crystal & symmetry & case & functional & energy of formation [eV/atom] & observed \\
\hline
Sr3O2 & I4/mmm & - & r²SCAN & -2.22 & - \\
orthorhombic AlMnSi2 & Cmcm & - & r²SCAN & -0.01 & - \\
orthorhombic Ru2HfSe6 & Pnnm & - & r2SCAN+rVV10 & -0.59 & - \\
Si3As2S3 & C2 & - & r²SCAN & -0.42 & - \\
monoclinic ZrMg3O5 & Pc & - & r2SCAN+rVV10 & -3.24 & - \\
MgSn2Sb2 & R-3m & - & r2SCAN+rVV10 & -0.13 & - \\
monoclinic Sc3MgGeN5 & Cm & - & r²SCAN & -1.41 & - \\
wurtzite lithium bromide & P63mc & - & r²SCAN & -1.74 & LiBr (Fm-3m): formation enthalpy = -83.7 kcal/mol (single crystal, 298 K) \\
Al2SbAs & P-4m2 & - & r2SCAN+rVV10 & -0.39 & - \\
orthorhombic Co5Y & Imma & - & r²SCAN & -0.08 & - \\
α-Ti & P63/mmc & no spin & r²SCAN & 0.02 & - \\
orthorhombic ordered In0.4Al0.6N & Cmc21 & - & r²SCAN & -1.00 & - \\